Relaxed structures from a DFT study of Mg on Al's site at the Al core of the 30° Shockley partial in AlAs (F-43m)

They can include metastable forms and reference structures, such as a clean host or a free molecule. Learned potentials proposed many of the starting structures, and made any amorphous part.

The defect in the dipole's cell (Al287As288Mg, net moment 1 μB), relaxed in r2SCAN:
576
Lattice="21.4726 -19.6914 0.9582 20.3661 19.6914 -0.876 0 0 16.0645" pbc="T T T"
As 12.512 9.412 -0.372
Al 14.848 10.224 -0.255
Al 28.77 10.246 -0.311
As 17.218 6.139 -0.203
As 24.187 6.133 -0.164
Al 19.54 6.951 -0.167
Al 26.495 6.958 -0.214
As 19.515 9.41 -0.187
As 26.466 9.41 -0.227
Al 21.835 10.226 -0.178
As 14.875 12.69 -0.236
Al 17.209 13.505 -0.161
Al 24.155 13.507 -0.176
As 21.944 2.855 -0.08
Al 17.282 3.682 -0.133
Al 24.249 3.677 -0.096
As 21.839 12.685 -0.149
As 17.272 15.967 -0.082
As 24.182 15.964 -0.103
Al 19.607 16.804 -0.052
Al 15.215 0.407 0.035
Al 22.071 0.4 0.043
As 12.963 -0.45 0.096
Al 26.882 -2.881 0.249
Al 12.998 -2.91 0.271
As 29.333 -6.968 0.395
As 31.674 -3.62 0.396
Al 10.744 -6.281 0.464
Al 31.661 -6.106 0.487
As 10.759 -3.872 0.47
As 8.404 -7.007 0.595
Al 6.12 -2.885 0.717
Al 34.03 -2.826 0.799
As 6.182 -0.417 0.875
Al 3.935 0.436 0.955
As 34.17 -0.358 1.116
As 41.262 -0.423 1.051
Al 38.971 0.416 1.102
As 4.239 2.884 1.204
Al 6.604 3.673 1.279
As 6.655 6.139 1.377
Al 34.541 3.751 1.452
As 34.585 6.198 1.5
As 32.225 3.035 1.633
Al 9.002 6.924 1.554
Al 11.345 10.255 1.614
As 11.437 2.812 1.663
As 13.706 6.133 1.711
Al 29.939 7.041 1.683
As 29.934 9.477 1.689
Al 13.757 3.669 1.785
As 27.657 6.15 1.79
Al 16.036 6.949 1.791
Al 23.024 6.95 1.844
As 16.022 9.411 1.764
As 22.994 9.407 1.827
Al 18.35 10.226 1.819
Al 25.308 10.226 1.79
As 18.366 12.687 1.847
As 25.301 12.679 1.818
As 9.571 -0.607 1.856
As 18.46 2.861 1.898
As 25.415 2.86 1.92
Al 20.775 3.677 1.917
Al 27.714 3.691 1.853
As 20.709 6.134 1.85
Al 20.691 13.509 1.868
As 20.742 15.969 1.946
Al 23.064 16.806 1.93
As 30.057 -0.434 1.98
Al 11.76 0.387 2.048
As 16.316 -0.415 2.09
As 23.232 -0.426 2.071
Al 18.614 0.408 2.057
Al 25.523 0.404 2.064
As 18.756 -16.815 2.187
Al 21.076 -15.985 2.158
As 21.143 -13.525 2.241
As 21.073 -3.695 2.188
Al 16.435 -2.87 2.206
Al 23.385 -2.881 2.199
Al 16.528 -12.685 2.297
Al 23.469 -12.709 2.254
As 16.53 -10.233 2.327
As 23.489 -10.248 2.283
Al 18.844 -9.42 2.283
Al 25.817 -9.438 2.331
As 18.82 -6.964 2.268
As 25.806 -6.977 2.304
Al 14.181 -6.157 2.343
Al 21.134 -6.151 2.255
As 14.139 -3.703 2.293
As 28.087 -3.699 2.29
Al 30.406 -2.843 2.332
Al 32.191 0.68 2.292
Al 28.133 -6.159 2.377
Al 9.565 -2.986 2.424
As 30.495 -10.286 2.473
Al 11.895 -9.441 2.461
As 11.884 -7.001 2.487
As 32.837 -6.954 2.522
Al 7.245 -6.196 2.619
Al 35.179 -6.161 2.715
As 7.255 -3.751 2.68
As 35.233 -3.693 2.787
Al 7.523 0.396 2.811
Al 37.591 -2.887 2.887
As 2.836 -0.421 2.962
Al 0.553 0.421 3.009
As 37.797 -0.428 3.076
Al 35.501 0.391 3.132
As 7.814 2.825 3.28
As 35.663 2.862 3.418
Al 33.433 7.005 3.53
Al 10.186 3.585 3.606
As 10.181 6.073 3.591
As 12.513 9.412 3.644
Al 31.139 3.834 3.685
As 31.103 6.264 3.671
Al 12.509 6.933 3.696
Al 28.775 10.262 3.712
As 14.948 2.855 3.831
As 17.213 6.133 3.815
Al 19.537 6.95 3.85
Al 26.497 6.965 3.8
As 19.515 9.409 3.83
As 26.47 9.42 3.79
Al 14.847 10.228 3.758
Al 21.836 10.229 3.838
As 14.87 12.697 3.774
Al 24.165 13.514 3.841
As 21.949 2.859 3.938
As 28.889 2.864 3.852
Al 17.274 3.674 3.886
Al 24.254 3.682 3.919
As 24.19 6.138 3.854
As 21.846 12.689 3.867
Al 17.204 13.507 3.855
As 17.261 15.97 3.935
As 24.213 15.975 3.913
Al 28.994 0.391 4.028
Al 19.596 16.803 3.964
As 19.792 -0.418 4.07
As 26.696 -0.423 4.087
Al 15.105 0.403 4.069
Al 22.086 0.404 4.068
As 22.223 -16.81 4.157
Al 17.604 -15.988 4.208
Al 24.558 -15.984 4.175
As 17.605 -3.694 4.214
As 24.572 -3.699 4.227
Al 19.909 -2.873 4.188
As 12.79 -0.43 4.156
As 17.669 -13.525 4.288
As 24.628 -13.523 4.263
Al 19.987 -12.703 4.255
Al 26.965 -12.715 4.332
As 20.002 -10.243 4.288
Al 15.375 -9.42 4.346
Al 22.323 -9.427 4.288
As 15.353 -6.97 4.338
As 22.305 -6.968 4.27
Al 24.629 -6.158 4.298
Al 17.66 -6.148 4.277
Al 12.96 -2.883 4.291
Al 26.891 -2.874 4.266
As 13.07 -10.248 4.437
As 26.996 -10.247 4.351
As 29.343 -6.954 4.407
As 31.702 -3.594 4.397
Al 29.331 -9.434 4.457
Al 10.702 -6.155 4.487
Al 31.671 -6.089 4.496
As 10.662 -3.688 4.497
As 8.398 -6.984 4.616
Al 6.17 -2.891 4.73
Al 34.083 -2.862 4.802
As 6.377 -0.427 4.845
Al 4.065 0.415 4.948
Al 32.289 0.673 4.893
As 41.22 -0.423 5.072
Al 38.933 0.417 5.117
As 34.432 -0.444 5.186
As 4.26 2.874 5.212
Al 6.617 3.671 5.28
As 6.662 6.139 5.383
Al 34.576 3.77 5.452
As 34.599 6.211 5.517
Al 9.006 6.927 5.565
Al 11.345 10.257 5.628
As 11.402 2.792 5.693
As 32.291 3.003 5.663
As 13.697 6.119 5.729
Al 29.949 7.024 5.695
As 29.938 9.463 5.704
Al 13.738 3.65 5.808
Al 27.716 3.693 5.842
As 27.66 6.15 5.801
Al 16.029 6.943 5.806
As 16.019 9.407 5.777
As 22.991 9.408 5.844
Al 18.347 10.224 5.834
Al 25.305 10.224 5.806
As 25.297 12.676 5.838
As 18.463 2.862 5.912
As 25.42 2.86 5.933
Al 20.775 3.679 5.931
As 20.708 6.135 5.866
Al 23.022 6.952 5.858
As 18.366 12.687 5.861
Al 20.691 13.51 5.881
Al 23.067 16.811 5.936
As 30.306 -0.356 6.033
As 20.744 15.971 5.956
As 16.329 -0.42 6.061
As 23.253 -0.421 6.095
Al 18.619 0.409 6.051
Al 25.552 0.405 6.079
As 18.75 -16.813 6.199
Al 21.072 -15.982 6.173
As 21.08 -3.69 6.209
Al 16.434 -2.875 6.21
Al 23.395 -2.877 6.217
Al 11.633 0.373 6.194
As 21.142 -13.521 6.256
Al 16.541 -12.677 6.311
Al 23.467 -12.7 6.27
As 16.536 -10.226 6.346
As 23.493 -10.238 6.299
Al 18.849 -9.415 6.301
Al 25.823 -9.427 6.348
As 18.824 -6.959 6.288
As 25.821 -6.962 6.32
Al 14.184 -6.163 6.347
Al 21.139 -6.147 6.273
As 14.139 -3.71 6.284
As 28.125 -3.671 6.299
Al 30.45 -2.803 6.335
Al 11.896 -9.449 6.448
As 11.885 -7.009 6.449
Al 28.151 -6.14 6.39
As 30.496 -10.283 6.487
As 32.837 -6.95 6.535
Al 7.239 -6.2 6.647
Al 9.546 -2.984 6.601
Al 35.183 -6.176 6.739
As 7.239 -3.759 6.726
As 35.24 -3.711 6.819
Al 37.593 -2.889 6.914
As 2.858 -0.414 6.928
Al 0.568 0.422 6.993
Al 7.389 0.423 6.956
As 9.563 -0.596 7.138
As 37.814 -0.429 7.132
Al 35.548 0.449 7.177
As 7.782 2.851 7.308
As 35.686 2.898 7.437
Al 33.436 7.016 7.542
Al 10.169 3.592 7.631
As 10.174 6.078 7.609
Al 31.124 3.782 7.665
As 31.12 6.222 7.68
Al 12.505 6.934 7.711
As 12.512 9.414 7.659
Al 28.769 10.247 7.724
As 14.963 2.856 7.845
As 17.215 6.141 7.83
Al 26.494 6.957 7.813
As 19.513 9.412 7.846
As 26.465 9.41 7.805
Al 14.849 10.221 7.776
As 14.876 12.686 7.794
As 28.868 2.891 7.868
Al 17.279 3.684 7.899
Al 24.251 3.681 7.93
As 24.186 6.136 7.868
Al 19.538 6.953 7.865
Al 21.833 10.228 7.854
As 21.837 12.687 7.884
Al 17.21 13.505 7.872
Al 24.153 13.508 7.857
As 24.18 15.965 7.931
Al 29.06 0.447 7.996
As 21.946 2.857 7.951
As 17.274 15.968 7.954
Al 19.61 16.804 7.981
As 12.96 -0.45 8.128
As 19.771 -0.415 8.086
As 26.767 -0.415 8.089
Al 15.211 0.408 8.068
Al 22.075 0.402 8.079
As 22.227 -16.809 8.167
Al 17.632 -15.974 8.23
Al 24.563 -15.985 8.182
As 17.593 -3.689 8.23
As 24.593 -3.688 8.241
Al 19.901 -2.87 8.202
As 17.678 -13.515 8.307
As 24.631 -13.523 8.272
Al 19.995 -12.696 8.274
Al 26.969 -12.722 8.344
As 20.009 -10.237 8.304
Al 22.33 -9.421 8.305
As 22.316 -6.961 8.286
Al 17.653 -6.144 8.293
Al 24.64 -6.149 8.314
Al 12.996 -2.91 8.304
Al 26.918 -2.871 8.277
As 26.996 -10.252 8.365
Al 15.369 -9.416 8.362
As 15.342 -6.964 8.356
As 29.34 -6.956 8.424
As 31.688 -3.608 8.417
As 13.055 -10.229 8.453
Al 29.33 -9.437 8.472
Al 10.743 -6.281 8.496
Al 31.67 -6.104 8.515
As 10.757 -3.872 8.503
As 8.403 -7.006 8.63
Al 6.119 -2.882 8.751
Al 34.055 -2.894 8.817
As 6.181 -0.415 8.909
Al 3.934 0.437 8.988
As 34.333 -0.427 9.141
As 41.276 -0.424 9.086
Al 38.993 0.422 9.135
As 4.237 2.885 9.235
Al 6.603 3.674 9.311
As 6.655 6.14 9.408
Al 34.607 3.775 9.479
As 34.594 6.213 9.532
Al 32.273 0.668 9.623
Al 9.001 6.925 9.585
Al 11.344 10.254 9.646
As 11.436 2.812 9.695
As 32.278 3.047 9.698
As 13.705 6.134 9.743
Al 29.951 7.017 9.699
As 29.939 9.458 9.713
Al 13.756 3.67 9.817
As 27.66 6.153 9.816
Al 16.035 6.95 9.825
As 16.021 9.412 9.798
Al 25.306 10.226 9.821
As 25.3 12.679 9.849
As 9.569 -0.607 9.89
As 18.458 2.862 9.928
As 25.415 2.859 9.944
Al 20.772 3.679 9.945
Al 27.705 3.699 9.878
As 20.706 6.136 9.881
Al 23.021 6.953 9.874
As 22.992 9.408 9.859
Al 18.349 10.227 9.852
As 18.364 12.688 9.882
Al 20.689 13.509 9.902
As 20.74 15.969 9.982
Al 23.063 16.806 9.964
As 16.312 -0.415 10.12
As 23.264 -0.421 10.09
As 30.194 -0.407 10.103
Al 11.759 0.387 10.081
Al 18.609 0.409 10.085
Al 25.567 0.405 10.073
As 18.764 -16.808 10.223
Al 21.084 -15.98 10.191
As 21.082 -3.69 10.217
Al 16.434 -2.871 10.237
Al 23.397 -2.876 10.227
As 21.148 -13.52 10.272
Al 16.541 -12.678 10.33
Al 23.473 -12.703 10.286
As 23.495 -10.241 10.315
Al 18.849 -9.415 10.314
As 18.824 -6.96 10.299
As 25.819 -6.964 10.337
Al 21.14 -6.146 10.285
As 14.138 -3.705 10.325
As 28.121 -3.678 10.326
As 16.534 -10.227 10.358
Al 25.824 -9.43 10.363
Al 14.181 -6.159 10.374
Al 28.149 -6.148 10.412
Al 30.462 -2.868 10.391
As 30.494 -10.285 10.504
Al 11.896 -9.446 10.489
As 11.884 -7.005 10.518
Al 9.564 -2.986 10.457
As 32.835 -6.954 10.557
Al 7.243 -6.194 10.651
As 7.254 -3.75 10.713
Al 35.182 -6.178 10.75
As 35.237 -3.713 10.826
Al 7.522 0.396 10.845
Al 37.589 -2.888 10.922
As 2.836 -0.421 10.998
Al 0.554 0.421 11.049
As 37.805 -0.424 11.103
Al 35.536 0.449 11.194
As 7.814 2.825 11.312
As 35.676 2.903 11.473
Al 10.186 3.585 11.638
As 10.18 6.073 11.623
Al 33.438 7.004 11.569
As 31.11 6.24 11.69
Al 12.509 6.933 11.728
As 12.512 9.412 11.677
Al 28.777 10.256 11.735
Al 31.099 3.808 11.754
As 17.213 6.134 11.847
Al 26.496 6.967 11.829
As 26.47 9.42 11.819
Al 14.845 10.228 11.795
As 14.866 12.697 11.817
As 14.948 2.855 11.863
As 28.852 2.882 11.891
Al 17.273 3.675 11.918
Al 24.249 3.682 11.945
As 24.189 6.138 11.881
Al 19.536 6.949 11.883
As 19.515 9.409 11.863
Al 21.836 10.228 11.871
As 21.846 12.689 11.9
Al 17.201 13.508 11.889
Al 24.164 13.513 11.873
As 24.213 15.974 11.945
As 21.946 2.858 11.963
As 17.255 15.972 11.973
Al 19.592 16.803 12
As 19.793 -0.418 12.091
As 26.717 -0.423 12.103
Al 15.104 0.403 12.101
Al 22.088 0.403 12.08
Al 29.002 0.435 12.112
As 22.223 -16.81 12.193
Al 17.624 -15.974 12.249
Al 24.558 -15.985 12.209
As 17.605 -3.694 12.243
Al 19.909 -2.873 12.215
As 12.79 -0.431 12.189
As 17.677 -13.515 12.325
As 24.627 -13.524 12.296
Al 19.994 -12.697 12.289
As 20.005 -10.238 12.32
Al 22.326 -9.425 12.319
As 22.307 -6.965 12.301
Al 24.631 -6.157 12.33
Al 17.66 -6.148 12.308
As 24.578 -3.696 12.256
Al 12.96 -2.884 12.323
Al 26.899 -2.879 12.302
Al 26.964 -12.717 12.364
As 26.994 -10.25 12.383
Al 15.375 -9.421 12.379
As 15.352 -6.97 12.369
As 29.339 -6.961 12.443
As 13.068 -10.25 12.468
Al 29.329 -9.439 12.489
Al 10.703 -6.158 12.517
Al 31.668 -6.102 12.538
As 10.662 -3.69 12.528
As 31.701 -3.61 12.465
As 8.399 -6.989 12.643
Al 6.17 -2.891 12.763
Al 34.09 -2.868 12.841
As 6.377 -0.427 12.879
Al 4.065 0.414 12.983
As 34.403 -0.452 13.125
As 41.21 -0.423 13.108
Al 38.919 0.415 13.161
As 4.26 2.872 13.246
Al 6.617 3.669 13.313
As 6.661 6.137 13.415
Al 34.563 3.799 13.517
As 34.606 6.235 13.56
Al 9.005 6.924 13.598
As 11.403 2.791 13.725
As 32.268 3.099 13.719
Al 29.948 7.023 13.721
As 29.937 9.462 13.726
Al 11.344 10.253 13.663
Al 13.739 3.65 13.84
As 13.697 6.119 13.762
As 27.656 6.157 13.832
Al 16.029 6.942 13.84
As 16.019 9.406 13.812
Al 25.307 10.222 13.838
As 18.464 2.861 13.943
Al 27.691 3.703 13.901
As 20.709 6.134 13.897
Al 23.024 6.95 13.891
As 22.993 9.405 13.875
Al 18.347 10.224 13.866
As 18.365 12.686 13.893
As 25.298 12.675 13.869
Al 20.69 13.509 13.914
Mg 32.316 0.618 14.005
As 25.402 2.858 13.96
Al 20.777 3.677 13.962
As 20.744 15.97 13.988
Al 23.067 16.81 13.969
As 30.08 -0.461 14.134
As 16.331 -0.42 14.091
As 23.232 -0.426 14.108
Al 18.623 0.407 14.079
Al 25.525 0.401 14.09
As 18.748 -16.816 14.242
Al 21.07 -15.985 14.21
As 21.075 -3.692 14.238
Al 16.435 -2.875 14.241
Al 23.388 -2.88 14.245
Al 11.635 0.373 14.227
As 21.138 -13.526 14.29
Al 16.546 -12.666 14.349
Al 23.463 -12.707 14.303
As 23.485 -10.248 14.332
Al 18.851 -9.412 14.333
As 18.822 -6.958 14.32
Al 21.137 -6.148 14.304
As 14.139 -3.71 14.315
As 28.08 -3.72 14.343
As 16.538 -10.217 14.38
Al 25.814 -9.443 14.381
As 25.8 -6.984 14.353
Al 14.184 -6.163 14.379
Al 28.127 -6.175 14.428
Al 30.394 -2.867 14.401
As 30.495 -10.287 14.52
Al 11.895 -9.449 14.481
As 11.885 -7.009 14.48
As 32.833 -6.958 14.575
Al 9.547 -2.985 14.633
Al 7.241 -6.203 14.675
Al 35.174 -6.167 14.78
As 7.24 -3.761 14.756
As 35.221 -3.701 14.873
Al 37.576 -2.89 14.95
As 2.854 -0.415 14.961
Al 0.563 0.419 15.027
Al 7.39 0.422 14.989
As 9.565 -0.597 15.171
As 37.774 -0.429 15.169
Al 35.486 0.416 15.208
As 7.783 2.851 15.341
As 35.664 2.879 15.479
As 10.174 6.078 15.642
Al 33.424 7.021 15.586
Al 10.17 3.592 15.664
Al 31.094 3.833 15.718
As 31.095 6.266 15.728
Al 12.506 6.933 15.745
As 14.965 2.856 15.877
As 28.847 2.88 15.896
As 19.768 -0.417 16.116
As 26.643 -0.431 16.127
Al 28.913 0.417 16.052
As 22.226 -16.812 16.202
Al 24.563 -15.988 16.216
Al 19.899 -2.872 16.234
Al 17.607 -15.984 16.266
As 17.672 -13.523 16.342
As 24.628 -13.527 16.306
Al 19.988 -12.703 16.308
As 20.002 -10.244 16.337
Al 22.322 -9.43 16.338
As 22.303 -6.972 16.319
Al 24.624 -6.162 16.347
Al 17.652 -6.144 16.326
As 17.592 -3.689 16.262
As 24.565 -3.705 16.274
Al 26.967 -12.727 16.377
As 26.992 -10.259 16.399
Al 15.367 -9.414 16.397
As 15.341 -6.962 16.389
As 13.053 -10.223 16.489
Al 29.327 -9.445 16.506
